DFT results

Task: estimate the PBEsol result for 2H-AgNiO2 [P63/mmc, hexagonal].
Answer: calculated E_g 0.00 eV

Q: What does PBEsol give for B2 NiAl [Pm-3m] (+4.5% shear strain between [110] and [001])?
A: The average nearest-neighbour interatomic distance is 2.430 Å, the shortest bond length from Al to its first coordination sphere is 2.430 Å and the first-shell Al bond distance (max.) is 2.535 Å.

Q: What does PBEsol give for a 2D sheet of Re2S3Se (remark: doubtful)?
A: The WF is 4.67 eV.

Task: estimate the GW (G₀W₀@PBE) result for YLuO3 [P3m1] (+0.8% uniaxial strain along [0001]) (remark: doubtful: the result may have an error that comes from the set-up or the analysis).
Answer: calculated E_g 4.42 eV